Simulation summary

With r2SCAN+rVV10, we obtain for a (100) slab of spinel Y₂MgSe₄ (terminated by half a layer of Mg over Y₂Se₄) a mean surface energy of 0.63 J/m² and a mean tensile surface stress averaged over directions of 1.3 N/m.
Calculations on the (20-1) surface of Ag2Ga2Se3S (space group C2) (ending in Se over Ga and, on the other side, ending in Ag over S) with DFT (r2SCAN) yield a mean surface energy of 0.39 J/m² and a mean tensile surface stress averaged over directions of -0.1 N/m.